Computed values

With DFT (r2SCAN), we obtain for B on the Ga site adjacent to a Ga vacancy in GaAs (charge -3, atom: B with 4 As at 2.13 to 2.19 Å, part of the defect) a ground-state Bader charge of B of 0.20 e.
With r2SCAN on r2SCAN+rVV10 geometries, we obtain for a B atom (in B2H6; bonded to 3 H, and to O of the surface) of reacted B2H6 (rearranged) on amorphous Al2O3 with 7.2 OH groups/nm² (areal coverage of 0.90 per square nanometer) (remark: one small patch, and a learned potential made the glass; the surface is metastable, as it has a lower form; other products may be lower) a ground-state Bader charge of B of 1.95 e, a Bader charge on B in the core-hole state, including the charge of the hole of 0.52 e and an increase in the adsorbate's Bader electron population with the core hole (an overestimate of the charge transfer) of 0.38.
Calculations on a B atom (in BF2; bonded to 2 F, and to O of the surface) of reacted BF3 (split into BF2 (on O) and F (on Si)) on amorphous SiO2 with 4.1 OH groups/nm² (areal coverage of 0.69 per square nanometer) with r2SCAN on r2SCAN+rVV10 geometries (remark: one small patch, and a learned potential made the glass; the surface is metastable, as it has a lower form; other products may be lower) yield a ground-state Bader charge of B of 2.43 e, a Bader charge on B in the core-hole state, including the charge of the hole of 2.36 e and an increase in the adsorbate's Bader electron population with the core hole (an overestimate of the charge transfer) of 0.53.
Calculations on B_i at the I2 fault lying in the (0001) plane in Ru in P63/mmc, No. 194 with DFT (r2SCAN) yield a Bader charge of B at the lowest-energy site in the fault of -0.14 e, a distance between boron and its closest atom at the energetically most favorable site in the fault of 2.054 Å, a Q_Bader(B), far from the fault of -0.12 e, a distance between B and its closest neighboring atom, far from the fault of 2.018 Å and a ΔV_rel at a site remote from the fault plane of 8.7 Å3.
Calculations on O on the N site in BN in F-43m, No. 216 (charge +1, atom: B with 3 N at 1.53 Å and 1 O at 1.65 Å, 1.6 Å from the defect) with DFT (r2SCAN) yield a ground-state Bader charge of B of 2.23 e and a change in B Bader charge relative to the perfect crystal of 0.04 e.
With r2SCAN on r2SCAN+rVV10 geometries, we obtain for a B atom (bonded to 4 H and B) of intact adsorbed B2H6 on bare RuAl(110) (coverage 1.00 per nm²) (remark: at best metastable, as a reacted form is lower; a charge-transfer final state, so the main line may lie higher) a Bader charge on B in the core-hole state, including the charge of the hole of -0.23 e and an increase in the adsorbate's Bader electron population with the core hole (an overestimate of the charge transfer) of 0.81.
Calculations on B bound to the Si vacancy in WSi2 in I4/mmm, No. 139 (B adjacent to 5 Si and 5 W) with DFT (r2SCAN) yield a Bader charge on B of -0.55 e and a volume of the B atom's Bader basin of 10.4 Å3.
Calculations on a B atom (in BCl2; bonded to 2 Cl, and to 2 Rh of the surface) of reacted BCl3 (split into BCl2 (on Rh) and Cl (on Rh)) on uncovered (111) face of rhodium (areal coverage of 1.01 per square nanometer) with r2SCAN on r2SCAN+rVV10 geometries (remark: other products may be lower) yield a ground-state Bader charge of B of 1.20 e, a Bader charge on B in the core-hole state, including the charge of the hole of 0.05 e and an increase in the adsorbate's Bader electron population with the core hole (an overestimate of the charge transfer) of 1.37.